Calculated properties

W2B (001) (I4/mcm) contact to Cu2ZnSnS4 (100) (I-4) by r2SCAN+rVV10 with HSE06 band edges (remark: this method failed a lab check: a barrier's change between two metals on one substrate) → n-type Schottky barrier height 0.55 eV, p-type Schottky barrier height 0.78 eV
junction between CdS1−xSex (x = 0.625) and AlSb on a (110) InAs substrate by HSE06 + SOC (remark: this method failed a lab check: barrier for electrons) → CBO (second layer − the first layer) 1.235 eV
I41md TaP(001) on P21/c Ba3As14(010) by r2SCAN+rVV10 with HSE06 band edges (remark: this method failed a lab check: a barrier's change between two metals on one substrate) → n-type Schottky barrier height 1.28 eV, p-type Schottky barrier height 0.48 eV
crystalline Mo3TaN4 on amorphous Al2O3 by r²SCAN (remark: a learned potential made the glass; this method failed its lab check) → EWF 3.545 eV